Simulation summary

titanium selenide (Ti₅Se) [C2/m], (001) slab by r²SCAN → surface energy 0.89 J m⁻²
GaAsO₂ [P6₃/mmc] by r²SCAN → rigidity modulus 70 GPa, E 184 GPa
Ca₃Se₂S [Immm] by r²SCAN → calculated min. direct gap 3.21 eV, bandgap calculated with spin–orbit coupling (SOC) 2.45 eV
strontium rhodium antimonide (SrRhSb) [Pnma] by r²SCAN → net magnetization 0.00 μB per atom
CsK(ClO₄)₂ [P2₁/m] by r²SCAN → volume 17.3 A^3/atom
GeSi₃ [P4̄m2] by r²SCAN → elongation of the Wulff polyhedron 1.09, Wulff shape flatness 1, surface energy weighted by Wulff facet area fractions 1.43 J m⁻², E_f of a 5 nm nanoparticle 0.238 eV per atom, equilibrium morphology sphericity 0.96
strontium calcium oxide (SrCa₅O₆) [P3̄m1] by r²SCAN → volume 14.3 A^3/atom
ScCoSn [Pnma] by r²SCAN → net magnetization 0.00 μB per atom